Computed values

* Y5GaBi2 in #55: r2SCAN+rVV10 saturation magnetic polarisation J_s 0.15 T, spin polarisation P(E_F) -1 %
* Ba2NiPtO6 in Fm-3m: r2SCAN+U saturation magnetic polarisation J_s 0.36 T, spin polarisation P(E_F) -100 %
* NiRh2IrAl4 in #166: DFT-r2SCAN saturation magnetic polarisation J_s 0.13 T, spin polarisation P(E_F) 17 %
* Fr4CuSb2Cl12 in #12: r2SCAN+rVV10 saturation magnetic polarisation J_s 0.005 T, spin polarisation P(E_F) 11 %
* Zr3Ru4Sb in #166: DFT-r2SCAN saturation magnetic polarisation J_s 0.071 T, spin polarisation P(E_F) 85 %
* K2Cu(SeO4)2 in #2: r2SCAN+U saturation magnetic polarisation J_s 0.050 T
* MnRuSi2 in Pmma: DFT-r2SCAN saturation magnetic polarisation J_s 0.17 T, spin polarisation P(E_F) -60 %
* Fe4As5O13 in P-1: r2SCAN+U saturation magnetic polarisation J_s 0.15 T
* LiTiP2O7 in P21: r2SCAN+U saturation magnetic polarisation J_s 0.087 T
* Li2Ni3GaO8 in #12: r2SCAN+U saturation magnetic polarisation J_s 0.089 T
* C22H32CuF2N4O6 in P-1: r2SCAN+rVV10 saturation magnetic polarisation J_s 0.021 T
* Ca2La in #63: DFT-r2SCAN saturation magnetic polarisation J_s 0.084 T, spin polarisation P(E_F) 21 %
* Sr8CuW3O18 in #2: r2SCAN+U saturation magnetic polarisation J_s 0.027 T
* Rb4(O2)Br3 in C2/c: r2SCAN+rVV10 saturation magnetic polarisation J_s 0.039 T
* CrF5 in #15: r2SCAN+U+rVV10 saturation magnetic polarisation J_s 0.16 T
* KCr2HfO8 in #12: r2SCAN+U saturation magnetic polarisation J_s 0.059 T